Simulation summary

* germanium in No. 227, Bi on Ge's site at the extrinsic stacking fault on (111), q = 0, including its carrier, as in heavily doped material: r2SCAN (VASP) Bader charge of Bi at the site nearest the fault plane 0.1 e, distance from Bi on the site closest to the fault plane to its nearest Ge neighbor 2.691 Å, off-center displacement of Bi at the site closest to the fault plane 0.00 Å, QTAIM charge of Bi at a site remote from the fault 0.1 e, smallest bismuth–germanium separation well away from the fault 2.699 Å, Bi off-site displacement (far from the fault plane) 0.00 Å
* FeB-type hafnium monosilicide in No. 62, r²SCAN geometry, b < c < a setting: HSE06 specific Sharvin conductance, (001) plane 0.211 ×10¹⁵ S/m², specific Sharvin conductance, (100) plane 0.224 ×10¹⁵ S/m², specific Sharvin conductance, (010) plane 0.240 ×10¹⁵ S/m², specific Sharvin conductance, (110) plane 0.233 ×10¹⁵ S/m², specific Sharvin conductance, (101) plane 0.220 ×10¹⁵ S/m², specific Sharvin conductance, (011) plane 0.235 ×10¹⁵ S/m²
* isolated HfO2(010) slab of 2 cation layers cleaved from the bulk polar orthorhombic Pmn21 phase, pristine surface, indexed using lattice parameters 3.4, 5.1 and 3.8 Å: HSE06 on r2SCAN+rVV10 geometries (remark: this method missed its lab check; the k-mesh can miss a band edge) average bulk-referenced IP of the two surfaces 8.57 eV
* tetragonal (P42/nmc) ZrO2 with Fe on 18.8% of the cation sites and compensating vacancies on 4.69% of the O sites, stress-free, one quasi-random Zr26Fe6O61 cell: PBEsol (remark: the same calculation in r2SCAN+rVV10 missed its lab check; the tetragonal cell is distorted, and is tetragonal only on average; an electronic state is unsure) ΔE vs. Pca2_1 -35.5 meV per formula unit
* uncovered (111) face of CoSi2 with a terminal silicon–cobalt–silicon trilayer, surface Si atom (bonded to 3 Co, and to N of the adsorbate; 0.1 Å above the adsorbate-free surface's top heavy atom; one of 2 alike) beside intact adsorbed HfCp(NMe2)3, at a coverage of 0.91/nm²: r2SCAN ΔSCF on r2SCAN+rVV10 geometries (remark: its lab check passed, but had no case like this) Si 2p3/2 binding energy (referenced to the Fermi level, calibrated to one measured line) 99.37 eV, XPS chemical shift of Si 2p3/2 from the substrate component -0.02 eV, Si 2p3/2 XPS shift due to initial-state effects, measured from the substrate's own peak -0.02 eV, Si 2p3/2 final-state shift vs. the substrate line 0.00 eV
* an O vacancy near the interface of amorphous HfO2 on amorphous Al2O3, 0.5 Å into the amorphous Al2O3 from interface 2, at a site bonded to 2 Al + 1 Hf: TASK (remark: one site in one model; a nearby site is lower; a lower state of another sort isn't counted; not converged with the cell's size; a lower structure may be missing; the same calculation in HSE06 missed its lab check) effective Hubbard correlation energy U of the defect at charge +1 -0.14 eV
* bulk HfF4 in C2/c, etch reaction HfF4(s) + 3 Hacac(g) → HfF(acac)3(g) + 3 HF(g): RPBE//r2SCAN+rVV10 (remark: only r2SCAN+rVV10 has a lab check's verdict) ΔE_rxn per atom removed (overall reaction) 1.46 eV
* molybdenum in No. 229: PBEsol + non-self-consistent spin-orbit coupling on rescaled r2SCAN geometries (remark: not checked against measurements) bulk Sharvin conductance per unit area in the [1-21] direction at 300 K 1.27 ×10¹⁵ S/m²
* h-boron nitride in No. 194, Sc_B center: DD-RSH-CAM luminescence band width at 300 K for capture of an electron by the defect with charge +1 0.72 eV
* a-SiO2 with a surface OH coverage of 4.1 per nm², reaction [C2H3O2]* + Zr(NMe2)4 → NMe2* + [C2H3O2]Zr(NMe2)3 (Zr(NMe2)4 = tetrakis(dimethylamido)zirconium) at a full inhibitor layer of acetic acid (bound by AcOH + OH* → C2H3O2* + H2O; 3.4 per nm²), in-plane cell area 1.45 nm², pressure of the gas 10 Pa: transition-state theory on ωB97M-V//r2SCAN+rVV10 (remark: not checked against measurements; one patch of a glass that a learned potential made; the slab has a lower form; with estimated vibrations) Arrhenius activation energy for product desorption into the gas phase at 250 °C 0.98 eV, log10[k_des(product) (s⁻¹)] at 250 °C 11.7
* Ca and Zr co-doped wurtzite GaN (4.17% and 4.17% of cation sites, respectively), zero stress, one Ga44Ca2Zr2N48 special quasirandom structure (SQS): PBEsol (remark: not checked against measurements) static dielectric tensor component ε11 = ε22 at constant strain (3 ∥ c) 10.59, static relative permittivity εr along c at constant strain 12.13
* moly disilicide in No. 139, off-center H on Mo's site: LAK + defect scattering theory (remark: not checked against measurements; only the initial slope, as a whole at.% may add far less) average residual resistivity per at.% over crystal directions, dilute limit 64.4 μΩ cm per at.%